DFT results

DFT-r2SCAN run on LaPdAuGe₂(0 0 1) surface (No. 129), half a layer of Au termination above Ge finished: surface energy per unit area = 1.15 J/m2
DFT-r2SCAN run on Ba3Si4P6 (P21/m), (10-1) surface, ending in half a plane of Ba over Si finished: surface energy per unit area = 0.59 J/m2
DFT-r2SCAN run on Y₃GaO(1 3 0) surface (No. 63), Ga termination above Y finished: surface energy per unit area = 1.09 J/m2
DFT-r2SCAN run on Al₂(B₃O₇)(OH) (No. 62), (0 0 1) facet, O termination above 2 Al finished: surface energy per unit area = 0.98 J/m2
r2SCAN+rVV10 run on hexagonal Sb₂Te(011̄1) surface (No. 164), Te termination above Sb finished: surface energy per unit area = 0.47 J/m2
DFT-r2SCAN run on ZnAl₂Se₂S₂(0 0 1) surface (No. 5), half a layer of AlSe₂ termination above ZnAlS₂ finished: surface energy per unit area = 0.72 J/m2
DFT-r2SCAN run on YCuSe₂(0 0 1) surface (No. 12), Se termination above Y finished: surface energy per unit area = 0.34 J/m2
DFT-r2SCAN run on ScAlTeO6 (P-31c), (0001) surface, ending in half a plane of Sc over 3 O finished: surface energy per unit area = 1.50 J/m2
DFT-r2SCAN run on DyMn₆Sn₆(101̄1) surface (No. 191), 2 Sn termination above 3 Mn finished: surface energy per unit area = 0.93 J/m2
r2SCAN+rVV10 run on C22H18CuLu2N2O18 (P-1), (01-2) surface, ending in 2 H over H (out of HO), half a plane of C, O (out of HO), O and C3H finished: surface energy per unit area = 0.27 J/m2
DFT-r2SCAN run on Mo₂N(0 0 1) surface (No. 60), Mo termination above N finished: surface energy per unit area = 2.59 J/m2
DFT-r2SCAN run on BaSr2FeO5 (Immm), (001) surface, ending in Sr over O finished: surface energy per unit area = 0.98 J/m2